Calculated properties

formula  symmetry  case  theory  remark  migration barrier (within the (001) plane) [eV]  upper bound on the migration barrier (in all three dimensions) [eV]  solution energy at the highest saddle (against bulk Al) [eV]
Nb4N3  I4/mmm  Al migration by the interstitial mechanism  DFT (r2SCAN)  not checked against measurements  3.00  3.92  8.13